According to r²SCAN+U, KTiVF6 (space group C2/c) has an energy above hull of 44 meV/atom and a density of 2.88 g/cm³.
At the r²SCAN level, CuRhSr<sub>3</sub> (space group P2<sub>1</sub>/m, No. 11) shows a mean Bader basin volume (Sr) of 25.6 Å³, a mean Bader basin volume (Rh) of 43.4 Å³ and a mean Bader basin volume (Cu) of 38.9 Å³.